Simulation summary

Formula & Symmetry & Functional & Result \\
\hline
MnP-type platinum monogermanide & - & LDA (VWN) & density of states within about 0.4 eV of the Fermi energy 0.274 states/eV per atom \\
Zr4CN3 & Pmmm & DFT-r2SCAN & density of states within about 0.4 eV of the Fermi energy 0.303 states/eV per atom \\
Pd3Ni5 & Pm & AM05 & density of states within about 0.4 eV of the Fermi energy 1.629 states/eV per atom; spin polarization P close to the Fermi level -64.02 %; max. atomic spin moment m_s 0.751 μ_B \\
CoFeNi₆Pd₆V₂ & #121 & vdW-DF-cx & density of states within about 0.4 eV of the Fermi energy 1.158 states/eV per atom; spin polarization P close to the Fermi level -37.22 %; max. atomic spin moment m_s 3.053 μ_B \\